[PBE+U] HfTi2VO8 (Pmmm, no. 47): maximum local spin moment = 1.062 Bohr magnetons
[r2SCAN+D3(BJ)] ScTaP2Cl2 (P-6m2, no. 187): a-axis length = 3.126 Å, unit-cell edge length c = 13.65 Å, density = 5.158 g cm⁻³, ⟨d_NN⟩ = 2.602 Å
[MACE-MPA-0 (machine-learned potential)] CoTiF6 (Fm-3m), -4.5% biaxial strain in the (001) plane (remark: not the ground state): volume = 14.2 Å^3/atom
[PET-OMat-S (machine-learned potential)] W3Mn3Pt2 (P-6m2, no. 187), (11-20) in-plane biaxial strain of -3%: ΔE vs. the undeformed cell = 35.72 meV atom⁻¹, mean in-plane normal stress in the tension-positive convention = -13.23 GPa
[WC] rhombohedral KNbO3, (0001) in-plane biaxial strain of +0.8%: theoretical E_g^dir = 3.386 eV
[HSE06@PBE] SnNCl (P3m1, no. 156), uniaxial strain ∥ [1-100]: -3%: theoretical E_g^dir = 1.996 eV
[Tersoff (force field)] GeSi2 (C2/m, no. 12): volume = 20.8 Å^3/atom
[r2SCAN+rVV10] Bi7AsSe4 (P3m1, no. 156), shear strain of +4.5% between the [1-100] and [0001] directions: D(E) averaged from about 0.4 eV below to about 0.4 eV above E_F = 0.363 states/eV per atom
[PBEsol] BaSnTi2O7 (Imma, no. 74): volume = 12.3 Å^3/atom
[PET-OMat-S (machine-learned potential)] NiIn3 (Immm, no. 71): formation energy from the elements = -0.03 eV atom⁻¹
[PBE] HfGe4SiN8 (C2/m, no. 12): electron effective mass = 0.22 m0
[PET-OMat-S (machine-learned potential)] GaAlBi2 (P3m1): bulk elastic modulus = 36 GPa